Calculated properties

Li₃AlTiO₅ (Pna2₁, #33) was studied in r2SCAN meta-GGA, where its magnetic moment per atom equals 0.00 μB/atom.
Within G₀W₀@r2SCAN, before the exciton, Cs₃Si₅H (P6₃/mmc, #194) is found to have a calculated Eg (G0W0, no excitonic correction) of 2.93 eV.